First-principles data

PBEsol run on CsI3 in Pnma, (001) surface, 15.1 Å film finished: CBM depth below vacuum = 4.07 eV
PBE+D3(BJ) run on ordered InTe0.25Se0.625S0.125 in Pm, monoclinic, two-dimensional structure, 2L (remark: doubtful) finished: ionization potential = 5.48 eV
PBE run on LuLaNa2S4 in C2/m, monoclinic, (010) facet, slab thickness = 6.1 Å finished: CBM depth below vacuum = 2.62 eV
PBEsol run on GaLiC in F-43m, cubic (remark: doubtful) finished: cell volume per atom = 10.0 Å³ per atom